Computed values

Formula  Symmetry  Case  Functional  Remark  Result
BiSe<sub>3</sub>Sn  No. 11  (010) surface plane, film 6.0 angstroms in thickness  HSE06  doubtful: it includes the strain energy of another functional's geometry  γ<sub>surf</sub> 0.31 J/m^2
BiInMg  No. 62  (001) surface plane, film 12.8 angstroms in thickness  HSE06  -  calculated electronic band gap 0.00 eV